{"compound": "tetragonal Y4Ag", "space_group": "I4/m, tetragonal", "method": "r²SCAN", "main component Vzz of the EFG tensor at Y [×10²¹ V/m²]": 1.83, "asymmetry parameter of the electric field gradient at Y": 0.23, "main component Vzz of the EFG tensor at Ag [×10²¹ V/m²]": 1.32, "asymmetry parameter of the electric field gradient at Ag": 0.00}
{"compound": "monoclinic NiPd6Au2", "space_group": "C2/m, monoclinic", "method": "r²SCAN", "main component Vzz of the EFG tensor at Ni [×10²¹ V/m²]": 1.79, "magnitude of CQ(Ni) [MHz]": 7.02, "maximum nickel nuclear quadrupole resonance (NQR) frequency [MHz]": 3.55, "main component Vzz of the EFG tensor at Au [×10²¹ V/m²]": 1.51, "asymmetry parameter of the electric field gradient at Au": 0.57}
{"compound": "Ba6RhAg", "space_group": "R-3", "method": "r²SCAN", "main component Vzz of the EFG tensor at Ag [×10²¹ V/m²]": 0.39, "asymmetry parameter of the electric field gradient at Ag": 0.00}
{"compound": "orthorhombic Ti2IrPd5", "space_group": "Pbam, orthorhombic", "method": "r²SCAN", "main component Vzz of the EFG tensor at Ir [×10²¹ V/m²]": -11.4, "asymmetry parameter of the electric field gradient at Ir": 0.24}
{"compound": "hexagonal Ca3Au2Pb3", "space_group": "P-62m, hexagonal", "method": "r²SCAN", "main component Vzz of the EFG tensor at Au [×10²¹ V/m²]": 32.4, "asymmetry parameter of the electric field gradient at Au": 0.00}
{"compound": "Pt2CrAl", "space_group": "P4/mmm", "method": "r²SCAN", "main component Vzz of the EFG tensor at Pt [×10²¹ V/m²]": -12.8, "asymmetry parameter of the electric field gradient at Pt": 0.58}
{"compound": "hexagonal Hf4AuInC2", "space_group": "P-6m2, hexagonal", "method": "r²SCAN", "main component Vzz of the EFG tensor at C [×10²¹ V/m²]": 0.18}
{"compound": "orthorhombic Ca3Ir2As3", "space_group": "Cmcm, orthorhombic", "method": "r²SCAN", "main component Vzz of the EFG tensor at Ir [×10²¹ V/m²]": 18.9, "asymmetry parameter of the electric field gradient at Ir": 0.10, "magnitude of CQ(Ir) [MHz]": 373, "maximum iridium nuclear quadrupole resonance (NQR) frequency [MHz]": 187}
{"compound": "rhombohedral SrAu6Ga", "space_group": "R-3m, rhombohedral", "method": "r²SCAN", "main component Vzz of the EFG tensor at Au [×10²¹ V/m²]": -16.1, "asymmetry parameter of the electric field gradient at Au": 0.51}
{"compound": "Nb6Rh5Ir", "space_group": "Immm", "method": "r²SCAN", "main component Vzz of the EFG tensor at Ir [×10²¹ V/m²]": 3.16, "asymmetry parameter of the electric field gradient at Ir": 0.17, "magnitude of CQ(Ir) [MHz]": 62.3, "maximum iridium nuclear quadrupole resonance (NQR) frequency [MHz]": 31.3}
{"compound": "rhombohedral La2RhPt6B", "space_group": "R-3m, rhombohedral", "method": "r²SCAN", "main component Vzz of the EFG tensor at Pt [×10²¹ V/m²]": -24.6, "asymmetry parameter of the electric field gradient at Pt": 0.29}
{"compound": "trigonal LaIrBr", "space_group": "P-3m1, trigonal", "method": "r²SCAN+rVV10", "main component Vzz of the EFG tensor at Ir [×10²¹ V/m²]": 16.5, "asymmetry parameter of the electric field gradient at Ir": 0.00}
{"compound": "La4Pd5Pt2", "space_group": "P2/m", "method": "r²SCAN", "main component Vzz of the EFG tensor at Pt [×10²¹ V/m²]": 32.5, "asymmetry parameter of the electric field gradient at Pt": 0.37}
{"compound": "tetragonal IrAsO4", "space_group": "I4_1md, tetragonal", "method": "r²SCAN", "main component Vzz of the EFG tensor at Ir [×10²¹ V/m²]": -12.4, "asymmetry parameter of the electric field gradient at Ir": 0.51, "magnitude of CQ(Ir) [MHz]": 244, "maximum iridium nuclear quadrupole resonance (NQR) frequency [MHz]": 127}
{"compound": "tetragonal NbAu", "space_group": "P4/mmm, tetragonal", "method": "r²SCAN", "main component Vzz of the EFG tensor at Au [×10²¹ V/m²]": -17.4, "asymmetry parameter of the electric field gradient at Au": 0.00}
{"compound": "tetragonal MgPt2Au", "space_group": "P4/mmm, tetragonal", "method": "r²SCAN", "main component Vzz of the EFG tensor at Au [×10²¹ V/m²]": -12.5, "asymmetry parameter of the electric field gradient at Au": 0.00, "magnitude of CQ(Au) [MHz]": 165, "maximum gold nuclear quadrupole resonance (NQR) frequency [MHz]": 82.6}